Computed values

amorphous SiO$_2$ with one OH group per six Si atoms (Si$_{36}$O$_{75}$H$_6$ model), reaction Si-O + H2S → Si-SH + H-O of one molecule with one Si-O bond, one bond selected for low E$_{TS}$, r = 1.61 Å, CN(attacked Si) = 4 O, CN(leaving O) = 2 Si, θ(Si–O–Si) = 140°
functional: r2SCAN+rVV10
remark: the glass is a bond-switching model; the highest of 2 saddles
calculated zone-center band gap of the transition-state supercell: 4.68 eV